Relaxed structures from a DFT study of atomic O adsorbed on Si-terminated CoSi2(111) precovered with 9.9 N per nm²

They can include metastable forms and reference structures, such as a clean host or a free molecule. Learned potentials proposed many of the starting structures, and made any amorphous part.

A slab (Co36N11OSi72), relaxed in rev-vdW-DF2 with the first 54 atoms held:
120
Lattice="11.3475 0 0 -5.6737 9.8272 0 0 0 25" pbc="T T F"
Si 0 2.184 6
Si 3.783 2.184 6
Si 7.565 2.184 6
Si -1.891 5.46 6
Si 1.891 5.46 6
Si 5.674 5.46 6
Si -3.782 8.735 6
Si 0 8.735 6
Si 3.783 8.735 6
Co 1.891 1.092 6.772
Co 5.674 1.092 6.772
Co 9.456 1.092 6.772
Co 0 4.368 6.772
Co 3.783 4.368 6.772
Co 7.565 4.368 6.772
Co -1.891 7.643 6.772
Co 1.891 7.643 6.772
Co 5.674 7.643 6.772
Si 0 0 7.544
Si 3.783 0 7.544
Si 7.565 0 7.544
Si -1.891 3.276 7.544
Si 1.891 3.276 7.544
Si 5.674 3.276 7.544
Si -3.783 6.552 7.544
Si 0 6.552 7.544
Si 3.783 6.552 7.544
Si 1.891 1.092 9.088
Si 5.674 1.092 9.088
Si 9.456 1.092 9.088
Si 0 4.368 9.088
Si 3.783 4.368 9.088
Si 7.565 4.368 9.088
Si -1.891 7.643 9.088
Si 1.891 7.643 9.088
Si 5.674 7.643 9.088
Co 0 0 9.861
Co 3.783 0 9.861
Co 7.565 0 9.861
Co -1.891 3.276 9.861
Co 1.891 3.276 9.861
Co 5.674 3.276 9.861
Co -3.783 6.552 9.861
Co 0 6.552 9.861
Co 3.783 6.552 9.861
Si 0 2.184 10.633
Si 3.783 2.184 10.633
Si 7.565 2.184 10.633
Si -1.891 5.46 10.633
Si 1.891 5.46 10.633
Si 5.674 5.46 10.633
Si -3.782 8.735 10.633
Si 0 8.735 10.633
Si 3.783 8.735 10.633
Si -3.772 6.548 12.138
Si 3.823 6.587 12.14
Si 3.838 0.035 12.213
Si -0.028 0.065 12.167
Si 1.969 3.236 12.163
Si 9.423 3.151 12.201
Si 5.723 3.254 12.225
Si 0 6.55 12.165
Si 1.767 9.804 12.221
Co 1.925 5.452 12.813
Co -1.876 5.385 12.877
Co -3.793 8.821 12.862
Co 3.734 8.815 12.898
Co 0.046 2.203 12.972
Co 5.703 5.506 13.046
Co 3.858 2.213 13.132
Co 7.524 2.046 13.302
Co -0.117 8.6 13.281
Si 0.121 4.352 13.629
Si 5.672 7.735 13.607
Si 7.603 4.258 13.708
Si 3.807 4.402 13.684
Si -2.088 7.562 13.703
Si 1.917 7.659 13.663
Si 1.949 1.123 13.751
Si 5.611 0.918 13.95
Si 9.572 1.135 13.938
Si -1.701 5.115 15.009
Si 1.972 5.589 14.981
Si 3.92 8.722 15.105
Si -3.83 8.856 15.112
Si 6.427 5.769 15.167
Si 0.332 2.336 15.27
Si 3.874 2.25 15.42
Co 4.201 5.694 15.609
Si -0.102 7.943 15.624
Si 7.139 2.3 15.653
Co -3.009 6.925 15.909
Co 5.757 7.764 15.938
Co 2.16 7.554 15.969
Co 2.005 0.984 16.094
Co 0.334 4.514 16.075
N -0.915 6.358 16.104
N 5.425 2.763 16.236
Co 7.981 4.384 16.187
Co 10.437 0.734 16.313
Co 5.266 0.808 16.472
N 7.155 0.876 16.702
O 2.933 2.829 16.791
Si -1.563 3.002 16.878
N -0.766 8.898 16.922
Si 5.387 4.345 16.99
Si 2.382 4.383 17.003
Si 2.825 9.739 17.094
Si -2.379 8.567 17.385
Si -1.745 5.545 17.489
Si 4.079 7.053 17.504
N 3.857 5.228 17.618
Si -5.218 9.412 17.652
Si 7.01 6.463 17.815
N 2.752 8.119 17.753
N -0.747 4.199 17.895
N -3.536 9.71 17.867
N 6.702 4.805 17.956
N 5.7 7.627 18.109
N -2.66 6.937 18.2

A slab (Co36N11OSi72), relaxed in rev-vdW-DF2 with the first 54 atoms held:
120
Lattice="11.3475 0 0 -5.6737 9.8272 0 0 0 25" pbc="T T F"
Si 0 2.184 6
Si 3.783 2.184 6
Si 7.565 2.184 6
Si -1.891 5.46 6
Si 1.891 5.46 6
Si 5.674 5.46 6
Si -3.782 8.735 6
Si 0 8.735 6
Si 3.783 8.735 6
Co 1.891 1.092 6.772
Co 5.674 1.092 6.772
Co 9.456 1.092 6.772
Co 0 4.368 6.772
Co 3.783 4.368 6.772
Co 7.565 4.368 6.772
Co -1.891 7.643 6.772
Co 1.891 7.643 6.772
Co 5.674 7.643 6.772
Si 0 0 7.544
Si 3.783 0 7.544
Si 7.565 0 7.544
Si -1.891 3.276 7.544
Si 1.891 3.276 7.544
Si 5.674 3.276 7.544
Si -3.783 6.552 7.544
Si 0 6.552 7.544
Si 3.783 6.552 7.544
Si 1.891 1.092 9.088
Si 5.674 1.092 9.088
Si 9.456 1.092 9.088
Si 0 4.368 9.088
Si 3.783 4.368 9.088
Si 7.565 4.368 9.088
Si -1.891 7.643 9.088
Si 1.891 7.643 9.088
Si 5.674 7.643 9.088
Co 0 0 9.861
Co 3.783 0 9.861
Co 7.565 0 9.861
Co -1.891 3.276 9.861
Co 1.891 3.276 9.861
Co 5.674 3.276 9.861
Co -3.783 6.552 9.861
Co 0 6.552 9.861
Co 3.783 6.552 9.861
Si 0 2.184 10.633
Si 3.783 2.184 10.633
Si 7.565 2.184 10.633
Si -1.891 5.46 10.633
Si 1.891 5.46 10.633
Si 5.674 5.46 10.633
Si -3.782 8.735 10.633
Si 0 8.735 10.633
Si 3.783 8.735 10.633
Si -3.739 6.532 12.146
Si 3.803 6.581 12.146
Si 0.031 0.037 12.175
Si 3.826 0.055 12.188
Si 9.495 3.148 12.174
Si 1.951 3.295 12.174
Si 5.725 3.277 12.184
Si -0.058 6.595 12.204
Si 1.76 9.737 12.194
Co -1.874 5.329 12.907
Co 1.866 5.519 12.854
Co -3.704 8.774 12.906
Co 3.744 8.811 12.91
Co 7.646 2.024 13.036
Co 0.09 2.193 12.976
Co 5.704 5.51 12.967
Co 3.841 2.284 13.078
Co -0.186 8.628 13.419
Si 5.669 7.716 13.61
Si 5.666 1.102 13.673
Si 7.562 4.217 13.655
Si 0.085 4.351 13.716
Si 3.778 4.461 13.705
Si 1.887 7.696 13.72
Si 1.978 1.128 13.783
Si -2.083 7.391 13.88
Si 9.622 1.111 13.95
Si -1.895 4.966 15.118
Si 1.891 5.618 15.057
Si 6.262 5.677 15.149
Si -3.832 8.738 15.107
Si 3.869 8.661 15.16
Si 7.368 2.035 15.341
Si 0.295 2.281 15.291
Si 3.862 1.843 15.479
Co 5.589 0.374 15.736
Co 4.048 5.853 15.661
Si -0.31 7.899 15.671
Co -3.06 6.759 15.988
Co 2.026 7.685 16.017
Co 5.741 7.728 15.951
Co 1.919 0.857 16.115
Co 7.618 4.105 16.065
Co 0.313 4.44 16.104
Co 10.579 0.542 16.296
N 7.244 0.68 16.441
N 0.122 6.502 16.651
N 3.951 3.061 16.782
Si 2.585 4.24 16.99
Si 5.15 4.344 17.031
O -0.906 8.851 17.076
Si 9.357 3.062 17.235
Si 8.593 0.084 17.312
Si -2.501 8.523 17.34
Si -1.315 5.842 17.397
Si 4.044 7.16 17.611
N 3.773 5.413 17.691
Si -5.189 9.245 17.68
N 9.508 1.455 17.802
Si 7.003 6.286 17.795
N -0.951 4.261 17.886
N 6.572 4.646 17.935
N 2.805 8.292 17.881
N -3.559 9.703 17.916
N -2.638 6.87 18.103
N 5.746 7.526 18.17

A slab (Co36N11OSi72), relaxed in rev-vdW-DF2 with the first 54 atoms held:
120
Lattice="11.3475 0 0 -5.6737 9.8272 0 0 0 25" pbc="T T F"
Si 0 2.184 6
Si 3.783 2.184 6
Si 7.565 2.184 6
Si -1.891 5.46 6
Si 1.891 5.46 6
Si 5.674 5.46 6
Si -3.782 8.735 6
Si 0 8.735 6
Si 3.783 8.735 6
Co 1.891 1.092 6.772
Co 5.674 1.092 6.772
Co 9.456 1.092 6.772
Co 0 4.368 6.772
Co 3.783 4.368 6.772
Co 7.565 4.368 6.772
Co -1.891 7.643 6.772
Co 1.891 7.643 6.772
Co 5.674 7.643 6.772
Si 0 0 7.544
Si 3.783 0 7.544
Si 7.565 0 7.544
Si -1.891 3.276 7.544
Si 1.891 3.276 7.544
Si 5.674 3.276 7.544
Si -3.783 6.552 7.544
Si 0 6.552 7.544
Si 3.783 6.552 7.544
Si 1.891 1.092 9.088
Si 5.674 1.092 9.088
Si 9.456 1.092 9.088
Si 0 4.368 9.088
Si 3.783 4.368 9.088
Si 7.565 4.368 9.088
Si -1.891 7.643 9.088
Si 1.891 7.643 9.088
Si 5.674 7.643 9.088
Co 0 0 9.861
Co 3.783 0 9.861
Co 7.565 0 9.861
Co -1.891 3.276 9.861
Co 1.891 3.276 9.861
Co 5.674 3.276 9.861
Co -3.783 6.552 9.861
Co 0 6.552 9.861
Co 3.783 6.552 9.861
Si 0 2.184 10.633
Si 3.783 2.184 10.633
Si 7.565 2.184 10.633
Si -1.891 5.46 10.633
Si 1.891 5.46 10.633
Si 5.674 5.46 10.633
Si -3.782 8.735 10.633
Si 0 8.735 10.633
Si 3.783 8.735 10.633
Si -3.751 6.548 12.147
Si 3.833 6.583 12.144
Si 3.844 0.041 12.215
Si -0.002 0.056 12.172
Si 9.406 3.13 12.201
Si 1.952 3.247 12.163
Si 5.722 3.258 12.215
Si -0.006 6.549 12.165
Si 1.771 9.797 12.223
Co -1.866 5.357 12.846
Co 1.923 5.459 12.818
Co -3.753 8.802 12.879
Co 3.746 8.805 12.893
Co 0.031 2.204 12.964
Co 3.851 2.234 13.115
Co 5.725 5.499 13.056
Co 7.505 2.043 13.285
Co -0.119 8.603 13.27
Si 0.094 4.373 13.646
Si 5.672 7.746 13.62
Si 1.946 1.13 13.737
Si 7.625 4.238 13.733
Si 3.809 4.423 13.677
Si 1.911 7.673 13.686
Si -2.062 7.503 13.816
Si 5.6 0.927 13.944
Si 9.556 1.119 13.935
Si -1.805 5.2 15.008
Si 1.974 5.587 14.982
Si 3.876 8.691 15.123
Si -3.865 8.864 15.114
Si 6.413 5.814 15.166
Si 0.303 2.343 15.25
Si 3.872 2.31 15.392
Si 7.137 2.296 15.642
Co 4.184 5.717 15.632
Si -0.103 8.04 15.589
Co -3.063 6.902 15.946
Co 0.254 4.575 16.008
Co 2.121 7.573 15.99
Co 5.732 7.792 15.964
Co 1.986 1.024 16.068
N 5.423 2.822 16.214
Co 7.93 4.35 16.188
Co 10.41 0.742 16.311
Co 5.253 0.881 16.429
N 0.066 6.545 16.535
N 7.147 0.896 16.718
O 2.918 2.847 16.76
Si -1.621 2.965 16.818
N -0.823 9.003 16.839
Si 2.384 4.398 17.034
Si 5.389 4.378 17.012
Si 2.799 9.719 17.089
Si -1.357 5.93 17.34
Si -2.424 8.681 17.3
Si 4.088 7.087 17.543
N 3.872 5.251 17.639
N -0.996 4.303 17.735
Si -5.24 9.437 17.66
Si 7.056 6.476 17.791
N 2.763 8.138 17.822
N 6.757 4.808 17.924
N -3.568 9.789 17.864
N -2.586 7.033 18.068
N 5.732 7.637 18.129

A slab (Co36N11OSi72), relaxed in rev-vdW-DF2 with the first 54 atoms held:
120
Lattice="11.3475 0 0 -5.6737 9.8272 0 0 0 25" pbc="T T F"
Si 0 2.184 6
Si 3.783 2.184 6
Si 7.565 2.184 6
Si -1.891 5.46 6
Si 1.891 5.46 6
Si 5.674 5.46 6
Si -3.782 8.735 6
Si 0 8.735 6
Si 3.783 8.735 6
Co 1.891 1.092 6.772
Co 5.674 1.092 6.772
Co 9.456 1.092 6.772
Co 0 4.368 6.772
Co 3.783 4.368 6.772
Co 7.565 4.368 6.772
Co -1.891 7.643 6.772
Co 1.891 7.643 6.772
Co 5.674 7.643 6.772
Si 0 0 7.544
Si 3.783 0 7.544
Si 7.565 0 7.544
Si -1.891 3.276 7.544
Si 1.891 3.276 7.544
Si 5.674 3.276 7.544
Si -3.783 6.552 7.544
Si 0 6.552 7.544
Si 3.783 6.552 7.544
Si 1.891 1.092 9.088
Si 5.674 1.092 9.088
Si 9.456 1.092 9.088
Si 0 4.368 9.088
Si 3.783 4.368 9.088
Si 7.565 4.368 9.088
Si -1.891 7.643 9.088
Si 1.891 7.643 9.088
Si 5.674 7.643 9.088
Co 0 0 9.861
Co 3.783 0 9.861
Co 7.565 0 9.861
Co -1.891 3.276 9.861
Co 1.891 3.276 9.861
Co 5.674 3.276 9.861
Co -3.783 6.552 9.861
Co 0 6.552 9.861
Co 3.783 6.552 9.861
Si 0 2.184 10.633
Si 3.783 2.184 10.633
Si 7.565 2.184 10.633
Si -1.891 5.46 10.633
Si 1.891 5.46 10.633
Si 5.674 5.46 10.633
Si -3.782 8.735 10.633
Si 0 8.735 10.633
Si 3.783 8.735 10.633
Si 3.821 6.539 12.142
Si 3.805 0.003 12.169
Si 11.327 0.025 12.177
Si 1.92 3.212 12.156
Si 9.428 3.151 12.184
Si 5.724 3.273 12.192
Si -3.735 6.554 12.164
Si -0.004 6.605 12.184
Si 1.842 9.787 12.195
Co -1.839 5.377 12.849
Co 1.889 5.421 12.833
Co 3.737 8.727 12.909
Co -3.768 8.797 12.911
Co 0.004 2.173 12.981
Co 3.808 2.191 13.095
Co 5.739 5.468 13.072
Co 7.555 2.081 13.219
Co -0.098 8.688 13.294
Si 5.65 1.02 13.627
Si 3.787 4.418 13.624
Si 5.669 7.699 13.627
Si 0.077 4.338 13.684
Si 1.861 7.61 13.705
Si 1.909 1.113 13.806
Si 7.691 4.256 13.756
Si -2.016 7.538 13.839
Si 9.523 1.036 13.902
Si -1.702 5.308 15.033
Si 1.933 5.486 15.034
Si 3.808 8.533 15.125
Si -3.876 8.81 15.139
Si 0.195 2.288 15.247
Si 4.09 2.378 15.242
Si 6.453 5.747 15.195
Si 7.2 2.242 15.537
Co 4.172 5.616 15.624
Si 0.24 9.005 15.678
Co -3.025 6.884 15.992
Co 1.976 7.478 16.024
Co 5.71 7.715 15.952
Co 0.283 4.459 16.14
Co 1.668 0.967 16.237
N 5.576 2.856 16.163
Co 8.057 4.324 16.207
Co 10.28 0.627 16.335
N 6.925 0.638 16.484
N 3.111 2.256 16.692
Si 9.564 2.679 16.827
Co 5.09 1.18 16.883
Si 2.465 3.896 17.002
Si 5.455 4.364 17.025
N -0.94 9.179 16.97
Si 2.703 9.552 17.068
O 0.16 6.27 17.309
Si -1.389 5.86 17.438
Si -2.479 8.645 17.377
Si 3.993 6.899 17.511
N -1.479 4.15 17.621
N 3.85 4.993 17.59
Si -5.366 9.3 17.688
Si 7.037 6.429 17.832
N 2.703 7.991 17.832
N 6.781 4.767 17.983
N -3.712 9.664 17.951
N -2.622 6.989 18.13
N 5.631 7.507 18.119

A slab (Co36N11OSi72), relaxed in rev-vdW-DF2 with the first 54 atoms held:
120
Lattice="11.3475 0 0 -5.6737 9.8272 0 0 0 25" pbc="T T F"
Si 0 2.184 6
Si 3.783 2.184 6
Si 7.565 2.184 6
Si -1.891 5.46 6
Si 1.891 5.46 6
Si 5.674 5.46 6
Si -3.782 8.735 6
Si 0 8.735 6
Si 3.783 8.735 6
Co 1.891 1.092 6.772
Co 5.674 1.092 6.772
Co 9.456 1.092 6.772
Co 0 4.368 6.772
Co 3.783 4.368 6.772
Co 7.565 4.368 6.772
Co -1.891 7.643 6.772
Co 1.891 7.643 6.772
Co 5.674 7.643 6.772
Si 0 0 7.544
Si 3.783 0 7.544
Si 7.565 0 7.544
Si -1.891 3.276 7.544
Si 1.891 3.276 7.544
Si 5.674 3.276 7.544
Si -3.783 6.552 7.544
Si 0 6.552 7.544
Si 3.783 6.552 7.544
Si 1.891 1.092 9.088
Si 5.674 1.092 9.088
Si 9.456 1.092 9.088
Si 0 4.368 9.088
Si 3.783 4.368 9.088
Si 7.565 4.368 9.088
Si -1.891 7.643 9.088
Si 1.891 7.643 9.088
Si 5.674 7.643 9.088
Co 0 0 9.861
Co 3.783 0 9.861
Co 7.565 0 9.861
Co -1.891 3.276 9.861
Co 1.891 3.276 9.861
Co 5.674 3.276 9.861
Co -3.783 6.552 9.861
Co 0 6.552 9.861
Co 3.783 6.552 9.861
Si 0 2.184 10.633
Si 3.783 2.184 10.633
Si 7.565 2.184 10.633
Si -1.891 5.46 10.633
Si 1.891 5.46 10.633
Si 5.674 5.46 10.633
Si -3.782 8.735 10.633
Si 0 8.735 10.633
Si 3.783 8.735 10.633
Si 3.822 6.549 12.138
Si -0.004 0.032 12.176
Si 1.913 3.212 12.159
Si 9.42 3.151 12.185
Si 5.717 3.276 12.195
Si -3.735 6.544 12.171
Si -0.024 6.596 12.186
Si -1.871 9.821 12.167
Si 1.835 9.794 12.192
Co 1.893 5.429 12.818
Co -1.849 5.361 12.875
Co -3.758 8.787 12.917
Co 3.748 8.751 12.891
Co 0.001 2.175 12.987
Co 3.797 2.177 13.093
Co 5.723 5.475 13.074
Co 7.54 2.081 13.217
Co -0.114 8.671 13.321
Si 5.645 1.011 13.622
Si 3.784 4.402 13.614
Si 5.666 7.704 13.624
Si 0.08 4.345 13.678
Si 1.881 7.629 13.653
Si 1.893 1.099 13.815
Si 7.679 4.254 13.774
Si 9.52 1.062 13.897
Si -2.025 7.508 13.883
Si 1.942 5.531 14.998
Si -1.695 5.279 15.096
Si 3.818 8.598 15.102
Si -3.876 8.79 15.15
Si 4.059 2.329 15.242
Si 6.454 5.757 15.194
Si 0.198 2.328 15.265
Si 7.17 2.239 15.544
Co 4.176 5.641 15.573
Si 0.201 9.005 15.691
Co 5.68 7.731 15.948
Co -3.054 6.866 16.015
Co 2.008 7.522 15.958
Co 0.35 4.507 16.094
Co 1.648 0.955 16.24
N 5.532 2.84 16.158
Co 8.003 4.311 16.249
Co 10.258 0.645 16.346
N 6.891 0.638 16.494
N 3.071 2.26 16.693
Si 9.56 2.701 16.847
Co 5.056 1.161 16.897
Si 2.441 3.912 16.926
Si 5.388 4.361 16.992
N -0.956 9.146 17.006
Si 2.683 9.583 17.073
Si -2.493 8.592 17.413
N 3.787 5.008 17.539
O 0.002 5.975 17.511
Si 3.949 6.905 17.476
Si -1.559 5.658 17.608
Si 5.955 9.306 17.695
Si 6.958 6.433 17.834
N 2.651 7.994 17.779
N -1.967 4.027 17.876
N -3.729 9.634 17.946
N 6.663 4.783 17.987
N 5.567 7.522 18.113
N -2.698 6.944 18.172

A slab (Co36N11Si72), relaxed in rev-vdW-DF2 with the first 54 atoms held:
119
Lattice="11.3475 0 0 -5.6737 9.8272 0 0 0 25" pbc="T T F"
Si 0 2.184 6
Si 3.783 2.184 6
Si 7.565 2.184 6
Si -1.891 5.46 6
Si 1.891 5.46 6
Si 5.674 5.46 6
Si -3.782 8.735 6
Si 0 8.735 6
Si 3.783 8.735 6
Co 1.891 1.092 6.772
Co 5.674 1.092 6.772
Co 9.456 1.092 6.772
Co 0 4.368 6.772
Co 3.783 4.368 6.772
Co 7.565 4.368 6.772
Co -1.891 7.643 6.772
Co 1.891 7.643 6.772
Co 5.674 7.643 6.772
Si 0 0 7.544
Si 3.783 0 7.544
Si 7.565 0 7.544
Si -1.891 3.276 7.544
Si 1.891 3.276 7.544
Si 5.674 3.276 7.544
Si -3.783 6.552 7.544
Si 0 6.552 7.544
Si 3.783 6.552 7.544
Si 1.891 1.092 9.088
Si 5.674 1.092 9.088
Si 9.456 1.092 9.088
Si 0 4.368 9.088
Si 3.783 4.368 9.088
Si 7.565 4.368 9.088
Si -1.891 7.643 9.088
Si 1.891 7.643 9.088
Si 5.674 7.643 9.088
Co 0 0 9.861
Co 3.783 0 9.861
Co 7.565 0 9.861
Co -1.891 3.276 9.861
Co 1.891 3.276 9.861
Co 5.674 3.276 9.861
Co -3.783 6.552 9.861
Co 0 6.552 9.861
Co 3.783 6.552 9.861
Si 0 2.184 10.633
Si 3.783 2.184 10.633
Si 7.565 2.184 10.633
Si -1.891 5.46 10.633
Si 1.891 5.46 10.633
Si 5.674 5.46 10.633
Si -3.782 8.735 10.633
Si 0 8.735 10.633
Si 3.783 8.735 10.633
Si -3.746 6.539 12.141
Si 3.812 6.609 12.145
Si 0.023 0.069 12.168
Si 3.843 0.087 12.194
Si 9.452 3.116 12.19
Si 1.975 3.296 12.176
Si 5.735 3.267 12.205
Si -0.034 6.524 12.161
Si 1.769 9.756 12.178
Co -1.866 5.305 12.883
Co 1.902 5.518 12.851
Co -3.715 8.817 12.869
Co 3.754 8.844 12.905
Co 0.085 2.22 12.981
Co 5.698 5.551 13.017
Co 3.874 2.284 13.131
Co -0.13 8.619 13.137
Co 7.589 1.994 13.151
Si 5.679 7.774 13.609
Si 1.981 1.148 13.747
Si 7.575 4.222 13.667
Si 0.113 4.38 13.715
Si 3.805 4.468 13.694
Si 1.904 7.72 13.711
Si -2.046 7.434 13.759
Si 5.624 0.999 13.866
Si 9.625 1.134 13.973
Si 1.976 5.643 15.045
Si -1.852 5.027 15.097
Si 6.42 5.809 15.135
Si -3.733 8.801 15.066
Si 3.895 8.699 15.167
Si 0.355 2.336 15.289
Si -0.2 8.074 15.389
Si 3.908 1.967 15.478
Si 7.331 2.078 15.451
Co 4.189 5.934 15.573
Co -2.952 6.853 15.911
Co 5.833 7.847 15.943
Co 2.073 7.684 16.016
Co 2.011 0.935 16.082
Co 7.66 4.173 16.078
Co 0.373 4.485 16.086
Co 5.349 0.274 16.199
Co 10.623 0.603 16.271
N 0.201 6.758 16.534
N 7.133 0.743 16.571
N 4.114 3.183 16.776
Si 2.739 4.352 17.001
Si 5.339 4.462 16.998
Si 9.434 3.201 17.207
Si 8.596 0.178 17.294
Si -1.186 6.037 17.294
Si -2.105 8.904 17.318
N 3.946 5.554 17.608
Si 4.184 7.3 17.578
N 9.541 1.566 17.721
Si -5.06 9.382 17.662
N -0.873 4.44 17.82
Si 7.178 6.476 17.762
N 2.234 0.024 17.859
N 6.728 4.837 17.946
N -2.454 7.135 17.942
N 2.906 8.379 17.881
N 5.888 7.67 18.144
